DFT results

compound & symmetry & case & method & remark & result \\
\hline
zincblende BN & - & Si$_\text{N}$, in the growth that favours it most & r2SCAN with HSE06 band edges & further charges may be stable & formation energy with Fermi level at valence band top (charge 0) 9.68 eV; formation energy with Fermi level at valence band top (charge -1) 12.76 eV \\
Ba$_4$Nb$_2$TeO$_{12}$ & R3m & Te$_\text{i}$ & HSE & further charges may be stable & transition level above valence band (+2/0) 3.03 eV; transition level below conduction band (+2/0) 1.40 eV \\
Cd$_2$GeP$_4$ & Pnma & O$_\text{P}$, site 4c at 0.1 0.25 0.96 & r2SCAN with HSE06 band edges & - & unpaired electrons (charge +1) 0.00; unpaired electrons (charge 0) 1; unpaired electrons (charge -1) 0.00 \\
Sc5Ge3 & P63/mcm & dilute P solute & r²SCAN & it replaces Ge; with a chemical potential of -2.45 eV for the replaced atom & heat of solution from its element -3.44 eV \\
Cu$_2$Ge$_{0.267}$Sn$_{0.733}$Te$_3$ & Imm2 & random solid solution & r2SCAN+rVV10 & - & volume 27.7 Å³ per atom \\
Nb2VO6 & P42/mnm & (001) surface, ending in half a plane of VO2 over NbO2 & r²SCAN & - & moment within spheres of topmost atoms (V) 1.95 μB \\
CaZn(CO$_3$)$_2$ & R-3 & H$_\text{i}$, in the growth that favours it most & r2SCAN with HSE06 band edges & - & formation energy with Fermi level at valence band top (charge +1) -1.40 eV; formation energy with Fermi level at valence band top (charge -1) 4.94 eV \\
ZnGaAlO$_4$ & Imma & V$_\text{Ga}$ & r2SCAN with HSE06 band edges & - & zero phonon line (electron capture at charge -2) 2.12 eV; relaxation energy (electron capture at charge -2) 1.13 eV; mean phonon energy (electron capture at charge -2) 67 meV; lower bound on the Huang Rhys factor (electron capture at charge -2) 16.8; classical barrier to nonradiative capture (electron capture at charge -2) 0.22 eV; emission peak if radiative (electron capture at charge -2) 0.99 eV \\